Computed values

Compound & Symmetry & Case & Method & Result \\
\hline
CrAsTe (100) surface & Pca2_1 & 12.6 Å thick film & TPSS & EA 4.65 eV \\
Ru-Ir-Co compound Ru2Ir9Co & P4/mmm & gallium on the cobalt site (GaCo), 1/4 substitution & GGA-PBEsol & density of states within about 0.4 eV of the Fermi energy 0.934 states/eV per atom; spin polarization ratio near the Fermi energy 0.20 % \\